DFT results

According to r2SCAN meta-GGA, orthorhombic Zr2Pd8Si (Immm) has a ratio of absorption cross-section to particle volume for a small sphere suspended in water at wavelengths of 400 to 700 nm of 10 μm²/μm³ and a ratio of absorption cross-section to particle volume for a small sphere suspended in water at wavelengths of 700 to 1350 nm of 4.8 μm²/μm³.
At the r2SCAN meta-GGA level, trigonal Zr4CNS2 (P-3m1) shows an Im ε_inter at ħω = 0.5 eV of 36, an Im ε_inter at ħω = 0.75 eV of 24, an Im ε_inter at ħω = 1 eV of 24, an Im ε_inter at ħω = 1.25 eV of 28, an Im ε_inter at ħω = 1.5 eV of 20 and an Im ε_inter at ħω = 2 eV of 13.
At the r2SCAN meta-GGA level, rhombohedral Ca3Cd(CO3)4 (R32) shows an E(VB) − E(VB−1) of 0.00 eV.
According to r2SCAN meta-GGA, trigonal Th2N3H (P3m1) has an electron effective mass in the ab plane of 0.57 m_0 and an effective mass of electrons along the crystallographic c axis of 1.2 m_0.
At the r2SCAN meta-GGA level, tetragonal ZrRh5Ga4 (P4/mmm) (remark: metallic, and in good metals electrons carry most of the heat) shows a B/G of 2.52, a compressional wave velocity of 5.52 km s⁻¹, a transverse speed of sound of 2.81 km s⁻¹, an average sound velocity of 3.15 km s⁻¹, a Debye temp. of 386 K and a κL,min of 1.1 W/(m·K).
According to r2SCAN meta-GGA, orthorhombic Sr2GaTiS5 (Cmc21) has a mean atomic volume of 22.4 Å3/atom.
At the r2SCAN meta-GGA level, cubic CaSi23 (Pm-3n) shows a Ca 3d PDOS at EF (states/eV/Ca atom) of 0.38 and a Si 3p PDOS at EF (states/eV/Si atom) of 0.17.
At the r2SCAN meta-GGA level, cubic Pt2As2O7 (Fd-3m) shows a mean atomic volume of 11.3 Å3/atom.
At the r2SCAN meta-GGA level, CaPt2In2 (P21/m) shows a real permittivity ε′ at 633 nm of -8.2 and an ε″(633 nm) of 17.
At the HSE06 hybrid DFT level, cavoite (CaV3O7) shows a largest unsigned sphere-projected magnetic moment among vanadium sites of 0.71 μB.
At the r2SCAN+rVV10 level, orthorhombic RaInSb (Pnma) shows a maximum ρλ over the transport axes of 742 ×10⁻¹⁶ Ω m².
According to r2SCAN+rVV10 shifted to the HSE06 gap, monoclinic CsPbYO3 (P21/m) has an absorption threshold for vertical transitions at α = 1 μm⁻¹ of 4.07 eV, a calculated blueshift of the absorption onset from the bandgap of 0.34 eV, an absorption threshold for vertical transitions at α = 10 μm⁻¹ of 4.48 eV, a direct contribution to the absorption coefficient at 589 nm of 0.00 per μm and an ideal solar cell efficiency for a 0.5 μm thick absorber with direct absorption only of 0.0 %.